Neutral oxygen in an interstitial position (O_i) in AlB2-type B2Ti (24-site supercell) was studied in LDA, where its density of states within about 0.4 eV of the Fermi level equals 0.189 states/eV per atom.
The neutral vanadium vacancy (Vac_V) in C15 TaV2 (24-site supercell) was studied in r2SCAN, where its mean outward shift of the defect site's first shell of neighbours equals -0.142 Å and its largest shift of a host atom equals 0.164 Å.
Cd3Se4Zn [I-42m] was studied in LDA, where its electron effective mass equals 0.12 m_e.
Within rev-vdW-DF2, a substitutional lithium dopant (Li_C) (site 1 of 2) in hexagonal graphite (C) (2.08% Li-doped) (remark: doubtful: the cell's symmetry or starting geometry may have kept it from a lower structure) is found to have a net spin moment of the cell of 2.998 μB and a largest spin moment on one atom of 0.397 μB.